Compound & Case & Theory & Remark & Removal energy (at the easiest site found, with any ligands taken from the surface) [eV] \\
\hline
initially unpassivated rhodium (100) surface with fluorine adsorbed to an areal density of 20.9 atoms/nm² & removal of one surface atom as RhF(g), lateral cell area of 1.15 nm² & rev-vdW-DF2//r2SCAN+rVV10 & not checked against measurements; a rebuilt layer, which a real surface needn't reach; an upper bound; its electronic state is in doubt; r2SCAN+rVV10's magnetism here may be an artefact & 5.27 \\
silicon (100) surface, initially bare with p(2×2) buckled dimers, with 3.4 × 10¹⁴ N atoms/cm² adsorbed & removal of one surface atom as Si(g), lateral cell area of 1.18 nm² & r2SCAN+rVV10 & not checked against measurements; a rebuilt layer, which a real surface needn't reach; an upper bound & 5.65 \\
Ge(100) 2×1 with both atoms of every dimer bearing one H, and Cl in place of 4.7 H per nm² & removal of one surface atom as GeCl2(g), lateral cell area of 1.28 nm² & r2SCAN+rVV10 & not checked against measurements; an upper bound & 3.81 \\
F-covered 4H-SiC(112̄0) (bare starting surface, 14.9 F nm⁻²) & removal of one surface atom as SiF4(g), lateral cell area of 1.07 nm² & r2SCAN+rVV10 & not checked against measurements; a rebuilt layer, which a real surface needn't reach; an upper bound & 2.00 \\
β-Si3N4(10-10) with 4.5 NH2 and 4.5 NH per nm², after adsorbing 3.0 HF per nm² & removal of one surface atom as NH3(g), 1.32 nm² cell & HSE06//r2SCAN+rVV10 & not checked against measurements; an upper bound & 0.22 \\
initially bare Pd(111), after adsorbing 1.3 O per nm² & removal of one surface atom as Pd(g), 0.79 nm² cell & RPBE//r2SCAN+rVV10 & not checked against measurements; an upper bound; its electronic state is in doubt; r2SCAN+rVV10's magnetism here may be an artefact & 3.99 \\
HCl/anatase-TiO₂(101) (coverage 7.8 nm⁻², clean starting surface) & removal of one surface atom as TiCl4(g), lateral cell area of 1.16 nm² & r2SCAN+rVV10 & not checked against measurements; a rebuilt layer, which a real surface needn't reach; an upper bound & 2.55 \\
initially bare Si0.5Ge0.5(100), with buckled dimers (p(2×2)), after adsorbing 4.9 H per nm² & removal of one surface atom as GeH(g), 1.23 nm² cell & HSE06//r2SCAN+rVV10 & not checked against measurements; an upper bound; one random arrangement of the alloy & 5.86 \\